Computed values

When dissociation of adsorbed HI into adsorbed H and I on Si-terminated CoSi₂(111) precovered with 7.2 I per nm² (1.12 nm² cell) is calculated with RPBE//rev-vdW-DF2 (remark: not checked against measurements), the reaction energy with each species adsorbed separately is -0.37 eV.

When the reaction InCl3(g) → InCl2* + Cl* (dissociative adsorption) at the two atoms of one dimer (bare Ge and bare Ge) on otherwise H-terminated Ge(001)-(2×1) (2.56 nm² cell) is calculated with HSE06-D3(BJ)//r2SCAN+rVV10 with a ωB97M-V cluster correction (remark: not checked against measurements), the E(product) − E(separated reactants) is -2.46 eV.

When the surface reaction Ir(hfac)(CO)₂(ads) → Ir(CO)₂(ads) + hfac(ads) on Ir(100) (hfac: hexafluoroacetylacetonate) is calculated with r2SCAN+rVV10//rev-vdW-DF2 (remark: this method puts whole depositions too far uphill), the reaction energy with each species adsorbed separately is -0.79 eV.

We ran rev-vdW-DF2 on the reaction Si₃H₈* → SiH₃SiHSiH₃* + H* on Ni-terminated δ-Ni₂Si(100) (axes b < a < c) precovered with 5.7 CO per nm² (1.05 nm² cell) (remark: not checked against measurements; the layer rearranges into a higher form than its reference, and a lower one may exist; it may split as it lands; an adsorbate has partly split) and found that its reaction energy with each species adsorbed separately is -0.54 eV.

When the reaction P=O + HCl → P(Cl)-OH of one molecule with one P=O bond in phosphosilicate glass with one P to eight Si (modelled as Si32P4O74) (at one 1.45 Å bond picked as typical, with the attacked P bonded to O at 1.45, O at 1.57, O at 1.58 and O at 1.58 Å, and the double bond's O to 1 P) is calculated with r2SCAN+rVV10 (remark: this method missed its lab check on reaction energies; the glass is a bond-switching model), the product-state energy with the free molecule plus empty glass as the zero of energy (negative = more stable) is 0.80 eV.

We ran RPBE//rev-vdW-DF2 on the decomposition of C₂H₂* to CHC* + H* on the Al/Ir termination of IrAl(110) in the presence of preadsorbed aluminum (15.6 atoms/nm²) (1.02 nm² cell) (remark: not checked against measurements) and found that its reaction energy with each species adsorbed separately is 0.99 eV.

We ran optB88-vdW//rev-vdW-DF2 on the reaction HfCpCl3* + SiI3* → HfCpCl2* + SiClI3* on Si-terminated HfSi(210) (axes b < c < a) (remark: this method puts whole depositions too far uphill; an adsorbate has partly split; a pose with a barely broken bond is lower) and found that its reaction energy with each species adsorbed separately is 0.43 eV.

When the reaction SiH4* + Cl* → SiH3* + HCl* on Si-terminated PtSi(011) (axes b < a < c) precovered with 6.3 Cl per nm² (1.58 nm² cell) is calculated with optB88-vdW//rev-vdW-DF2 (remark: not checked against measurements; the layer rearranges into a higher form than its reference, and a lower one may exist; the surface itself rearranges), the reaction energy with each species adsorbed separately is 0.03 eV.

When the etch step (*C)3Si• + FNO(g) → (*C)3SiF + NO(g) (the dangling bond taking F from FNO) on 4H-SiC(0001) slab whose top-layer Si atoms are each capped with a single H (0.98 nm² cell) is calculated with rev-vdW-DF2//r2SCAN+rVV10 (remark: not checked against measurements; on the hexagonally stacked one of this polytype's two terraces), the relative energy of the separated products (separated reactants = 0) is -3.34 eV and the energy required to desorb the volatile reaction product is 0.10 eV.

When the surface reaction CH₃C(O)CHCCH₂* → CH₃CCHCCH₂* + O* over η2-CuAl(001) (Al/Cu termination, b < c < a setting) is calculated with optB88-vdW//rev-vdW-DF2 (remark: not checked against measurements), the reaction energy with each species adsorbed separately is -0.52 eV.

When dissociation of adsorbed Al(CH₃)₃I into adsorbed Al(CH₃)₂I and CH₃ on the (101) surface of θ-CuAl₂, Al/Cu-terminated is calculated with r2SCAN+rVV10//rev-vdW-DF2 (remark: this method puts whole depositions too far uphill; an adsorbate has partly split), the reaction energy with each species adsorbed separately is -0.74 eV.

When the ligand transfer O* + CCl4 → O-CCl3* + Cl*, which hands Cl to a top Ga atom (originally bonded to 3 O) on bare beta-Ga₂O₃(010) (1.37 nm² cell) is calculated with rev-vdW-DF2//r2SCAN+rVV10 (remark: not checked against measurements; includes a rearrangement of the surface; the surface is metastable, as it has a lower form), the energy of the product relative to the separated reactants is -2.71 eV.

We ran r2SCAN on r2SCAN+rVV10 geometries on the reaction Si-CH3 + CH3OH → Si-OCH3 + CH4 of one molecule with one Si-CH3 bond in porous OSG low-k dielectric (SiCOH) with Si:CH3 = 3:2 (represented by Si₂₇C₁₈O₄₅H₅₄) (at one 1.85 Å bond picked for a low product, with the attacked Si bonded to 3 O and 1 C, and the leaving C to 3 H and 1 Si at angles of 111°, 111° and 112° to the bond) (remark: the same calculation in r2SCAN+rVV10 missed its lab check on reaction energies; the glass is a bond-switching model) and found that its energy of reaction (referenced to the free gas and pristine glass, with the byproduct desorbed to the gas phase, negative when favorable) is -1.23 eV.

When the surface reaction CH₂C(O)O(ads) + O(ads) → CHC(O)O(ads) + OH(ads) on Rh(100) is calculated with rev-vdW-DF2 (remark: not checked against measurements), the reaction energy with each species adsorbed separately is 0.15 eV.

When the elementary step SiH₃CH₃* → CH₃* + SiH₃* on CoSi(100) (Co/Si termination) precovered with 4.3 PF₃ per nm² (1.17 nm² cell) is calculated with rev-vdW-DF2 (remark: not checked against measurements), the reaction energy with each species adsorbed separately is 0.05 eV.

When the reaction Zr(CH3CH(CH2)CH3)Br3* → Zr(CH3C(CH2)CH3)Br3* + H* on Al-terminated D023-ZrAl3(110) is calculated with RPBE//rev-vdW-DF2 (remark: this method puts whole depositions too far uphill), the reaction energy with each species adsorbed separately is 0.19 eV.

When the reaction O-AlBr2* + H2O → O-AlBr(OH)* + HBr (co-reactant's ligand exchange; following O-H* + AlBr3 → O-AlBr2* + HBr; the grafted Al is bonded to one O and one OH of the surface) on α-cristobalite SiO2(101) with 4.9 single silanols per nm² (1.63 nm² cell) is calculated with HSE06-D3(BJ)//r2SCAN+rVV10 with a ωB97M-V cluster correction (remark: not checked against measurements), the ΔE from infinitely separated reactants to infinitely separated products is 0.57 eV.

When the reaction H* + H* → H2(g) (recombinative desorption) at two bonded surface atoms (Ga-H and As-H) on otherwise clean GaAs(110), strained by −1.5% in its plane (1.31 nm² cell) is calculated with RPBE//r2SCAN+rVV10 (remark: not checked against measurements), the ΔE to the non-interacting products (reaction energy) is -0.22 eV, the ΔE(ads. products), pre-desorption reaction energy is -0.12 eV and the energy needed to release the adsorbed product into the gas phase is -0.09 eV.

When the reaction Zr(cyclo[C(CH2)CHCHCHCH])(MeCp)* → Zr(MeCp)* + cyclo[C(CH2)CHCHCHCH]* on Si-terminated ZrSi2(021) (axes c < a < b) is calculated with r2SCAN+rVV10//rev-vdW-DF2 (remark: this method puts whole depositions too far uphill), the reaction energy with each species adsorbed separately is -0.42 eV.

When the reaction O-H* + ZrCp(NMe2)3 → O-Zr(C5H5)(NMe2)2* + HNMe2 (first ligand exchange) on hydroxylated anatase TiO2(001), with 4.7 terminal OH per nm² (1.28 nm² cell) is calculated with rev-vdW-DF2//r2SCAN+rVV10 (remark: not checked against measurements), the reaction energy after desorption of the gaseous product, relative to the separated reactants is -1.31 eV, the reaction energy from separated reactants to separated products, best site found is -1.68 eV, the energy change from separated reactants to products still adsorbed on the surface is -1.44 eV and the energy needed to release the adsorbed product into the gas phase is 0.13 eV.

When the ligand transfer F* + BCl3 → Cl* + BFCl2, which hands Cl to a top Ga atom (originally bonded to 5 F) on GaF₃(011̄2) at its fivefold site (2.01 nm² cell) is calculated with ωB97M-V//r2SCAN+rVV10 (remark: not checked against measurements; the ligand ends on another atom), the ΔE from the most strongly bound state found to the isolated products is 1.19 eV.

We ran optB88-vdW//rev-vdW-DF2 on the reaction Hf(N(CH3)2)3(NH3)* → Hf(N(CH3)2)2(NH3)* + N(CH3)2* on Hf/N-terminated HfN(100) (remark: this method puts whole depositions too far uphill) and found that its reaction energy with each species adsorbed separately is -0.44 eV.

We ran r2SCAN+rVV10 on the reaction Si-Si + HCl → Si-Cl + H-Si of one molecule with one Si-Si bond in amorphous SiO_x (x = 1.5) in a supercell of composition Si₄₄O₆₆ (at one 2.42 Å bond picked for a low product, with the attacked Si bonded to 2 O and 2 Si, and the leaving Si to 2 O and 2 Si at angles of 102°, 111° and 117° to the bond) (remark: this method missed its lab check on reaction energies; the glass is a bond-switching model) and found that its product-state energy with the free molecule plus empty glass as the zero of energy (negative = more stable) is -1.16 eV.

When the reaction O-H* + O-HfCl3* → (O)2HfCl2* + HCl (later ligand exchange; following O-H* + HfCl4 → O-HfCl3* + HCl; the grafted Hf is bonded to two O and one OH of the surface) on amorphous Ta2O5 with 4.7 OH per nm² (1.27 nm² cell) is calculated with ωB97M-V//r2SCAN+rVV10 (remark: not checked against measurements; may be largely strain; one patch of a glass that a learned potential made), the ΔE to the non-interacting products (reaction energy) is 1.15 eV, the ΔE(ads. products), pre-desorption reaction energy is 0.83 eV and the energy needed to release the adsorbed product into the gas phase is 0.32 eV.